Computed values

With BEEF-vdW, we obtain for LaAgInGa2 in Imm2 (on the lattice of LaCuInGa2) a near-Fermi-level density of states (DOS, window half-width ≈ 0.2 eV) of 0.354 states/eV per atom. Calculations on tetragonal NbCo4Ti5 in P4/mmm with LDA (remark: doubtful) yield a magnetization M of 0.00 Bohr magnetons per atom. Calculations on rhombohedral ordered Ba0.5Sr0.5Cd in R3m with r2SCAN yield a Debye temperature from elastic constants of 129.6 K. With PET-MAD-S 1.6 (machine-learned potential), we obtain for monoclinic La6PAs5 in C2/m (shear strain of +1.5% between the [001] and [010] directions) an E_strain of 0.971 meV/atom and a τ of 0.703 GPa.